First-principles data

## N on Se's site beside a vacancy of Se in the same plane in free-standing monolayer 2H-WSe2
HSE results
remark: such sites, shapes and spins missed their lab check
total spin magnetization for charge state +1: 0.0 Bohr magnetons
nearest-neighbour N–W distance in charge state +1: 1.98 Å
q_Bader(N), charge state +1: -1.29 e
total spin magnetization for charge state 0: 1 Bohr magnetons
nearest-neighbour N–W distance in charge state 0: 1.98 Å
q_Bader(N), charge state 0: -1.29 e

## O vacancy near the amorphous Al₂O₃/amorphous InGaZnO₄ interface, 3.9 Å into the amorphous InGaZnO4 from interface 2, at a site bonded to 3 Ga + 1 Zn
HSE results
remark: one site in one model
total spin magnetisation in charge state +2: 0.00 Bohr magnetons
min. Ga-Zn distance across vacancy (charge state +2): 2.80 Å

## single antimony atom adsorbed on a suspended InSe monolayer
HSE results
remark: such sites, shapes and spins missed their lab check
total spin magnetization for charge state +2: 1 Bohr magnetons
nearest-neighbour Sb–Se distance in charge state +2: 2.62 Å
Sb height above the top atomic layer in charge state +2: 1.71 Å
q_Bader(Sb), charge state +2: 0.85 e
total spin magnetization for charge state +1: 2 Bohr magnetons
nearest-neighbour Sb–Se distance in charge state +1: 2.59 Å

## interstitial hydrogen close to the interface between Al₂SiO₅ and GaN(0001), 5.1 Å into the GaN from interface 2, the N face, (000-1), of GaN against Al2SiO5, bonded to 1 Ga + 1 N at charge +1, bonded to 3 Ga at charge -1
HSE results
remark: one site in one model
total spin magnetisation in charge state +1: 0.00 Bohr magnetons
H–N bond length, the shortest bond of the H atom, in charge state +1: 1.006 Å
IAO atomic charge of H for the defect in charge state +1: 0.24 e